DFT results

1. SrCuSeF (space group P4/nmm), under uniaxial strain of -2% in the [110] direction: PET-OMAD-S (machine-learned potential) (remark: without LO-TO splitting) ω_max(Γ) 310 cm⁻¹
2. CaNi4O8 (space group R-3m): SevenNet-l3i5 (machine-learned potential) (remark: without LO-TO splitting) ω_max(Γ) 546 cm⁻¹
3. ordered Mg0.5Zn0.5Se (space group R-3m): GGA-PBEsol (remark: without LO-TO splitting) ω_max(Γ) 269 cm⁻¹
4. K2GeCl6 (space group I4/m), shear strain of +4.5% between the [100] and [001] directions: GGA-PBEsol (remark: without LO-TO splitting) ω_max(Γ) 308 cm⁻¹